HSE06 ΔSCF on r2SCAN+rVV10 geometries gives a C atom (in C8H10O2Ru; bonded to 3 C and Ru; one of 2 alike) of the adsorbed product of the step Ru(dmbd)(CO)3 → Ru(dmbd)(CO)2* + CO (dmbd = 2,3-dimethylbutadiene) on β-Si3N4(0001) termination carrying 6.0 NH2 + 6.0 NH per nm² (coverage 0.67 per nm²) (remark: not checked against measurements; the product may have lower forms) a core-level C 1s binding-energy shift (relative to C bonded to 3 C and Ru in gaseous Ru(dmbd)(CO)3) of -2.05 eV.
DFT (r2SCAN) predicts that a F interstitial in AlRh (space group Pm-3m, #221) (most stable site, F next to 2 Al) has a Bader charge on F of -0.99 e and a F Bader volume of 8.5 Å³.
rev-vdW-DF2 gives Rh in place of one Sc atom 0.2 Å below the Al/Sc-terminated Al3Sc(111) surface a Rh height above the topmost atoms of the clean surface of -0.66 angstrom, a Rh displacement from the ideal lattice site of 0.45 angstrom, a shortest Rh–Al distance of 2.47 angstrom, a Bader charge on Rh of -2.15 e and a largest shift in a host atom's position of 0.10 angstrom.
HISS predicts that a Ge dangling bond (backed by three O) with added F near the interface of nitrided GeO2 on Ge(001) (5.1 Å into the amorphous GeO2 from interface 1) (remark: one site in one model; the defect moves or rebonds away from this site; the site was built around H, so may be tight; a lower structure may be missing; not checked against measurements) has a fluorine binding energy referenced to the free atom for a Fermi level at the germanium valence band edge (positive when bound) of 5.03 eV.
r2SCAN-D4/SMD//B3LYP-D4 gives the aqueous cleavage of the Ge-H bond of GeH(SiH3)(OH)-H (a cluster model of SiGe) by F⁻ (3 further explicit waters, etchant at 1 mol/L, associative path) (remark: this method missed its lab check; the change with temperature is unreliable; rough, as its top isn't a saddle; ωB97M-V's barriers for Ge and SiGe are far above those from measured etch rates) a per-bond log10 TST rate (rate in s⁻¹) for 1 M etchant at T = 80 °C of -8.9.
r2SCAN+rVV10//rev-vdW-DF2 predicts that the elementary step Ti(CH3)Cl3* + * → Ti(CH3)Cl2* + Cl* on C54-TiSi2(111) with Si termination (remark: the same calculation in rev-vdW-DF2 missed its lab check) has an activation energy (Ea) relative to the adsorbed reactant state of 0.80 eV and a transition-state energy relative to the gas-phase reactant of -0.29 eV.
DFT (r2SCAN) gives a C interstitial in NTa (space group P-6m2, #187) (C takes a site of N and pushes that atom out, under 1 bar each of CH4 and H2, if no compound forms) (remark: not checked against measurements) a log₁₀ solubility of C (C/host atomic ratio) at 100 °C of -87.8, a log₁₀ solubility of C (C/host atomic ratio) at 400 °C of -46.1 and a log₁₀ solubility of C (C/host atomic ratio) at 800 °C of -26.5.
hybrid DFT (HSE06) predicts that an O vacancy with added NH near the interface of amorphous HfO2 on amorphous InGaZn4O7 (0.2 Å into the amorphous HfO2 from interface 1) (remark: one site in one model; the passivant doesn't stay bonded at the defect; this method missed its lab check) has an isotropic part of the 14N hyperfine tensor at the atom with the largest spin, charge state +3 of 31.6 MHz.
DFT-PBEsol gives ZrO2:Sr (6.25 cat%) in the monoclinic P21/c phase with compensating V_O on 3.12% of sites (clamped to the polar phase's (111) plane at +2% biaxial strain, in its own lowest orientation, one quasi-random Zr30Sr2O62 cell) (remark: not checked against measurements) a smallest of the three pseudocubic lattice parameters of 5.012 angstrom, an intermediate edge length of the pseudocubic cell of 5.163 angstrom and a maximum pseudocubic lattice parameter of 5.331 angstrom.
transition-state theory on CCSD(T)//PBE0-D3(BJ) with Lindemann falloff gives the gas-phase reaction SiH3I → SiHI + H2 (remark: the same calculation in ωB97M-V missed its lab check on main-group rates) a log10(k/s⁻¹) at 300 °C and 100 Pa N2 of -10.1.
HSE06 on r2SCAN geometries predicts that an O atom (neighbours Zn at 1.85 Å (which has 4 O), In at 2.11 Å (4 O), In at 2.15 Å (6 O); 2.87 Å from the defect) at an O vacancy (charge +1; the missing O was bonded to 2 In and 1 Ga; nearest metals In at 1.9 Å, In at 2.2 Å, Ga at 2.9 Å, Ga at 3.2 Å and Zn at 3.2 Å) in InGaZnO4 (amorphous, low density, 5.53 g/cm³) (remark: not checked against measurements; a learned potential made the glass; this form is never the stable one in HSE06) has a ¹⁷O isotropic hyperfine coupling constant of -58.7 MHz, a smallest-magnitude principal component of the oxygen-17 hyperfine interaction of -46.2 MHz, an intermediate-magnitude principal value of the ¹⁷O hyperfine tensor of -46.5 MHz and a principal ¹⁷O hyperfine coupling constant of largest magnitude of -83.6 MHz.
PBE0-D3(BJ)//ωB97X-D3(BJ) predicts that dissociative electron attachment to gas-phase CFBr yielding CF⁻ + Br (remark: not checked against measurements) has a 0 K thermochemical threshold energy of 2.18 eV.